Computed values

| Crystal | System | Theory | Remark | Unrelaxed removal energy of neutral O (all atoms fixed) [eV] |
|---|---|---|---|---|
| Ru(0001), with a quarter layer of O in hcp hollows (2×2) | recoil ejection of O from the surface, 50° off-normal (outward) kick at a random open azimuth on the outermost O atom, 3-fold O-Ru bonded to the surface, 1.01 nm² surface cell at 0 K | DFT (r2SCAN) | this method missed its lab check on differences between elements' cohesive energies | 5.98 |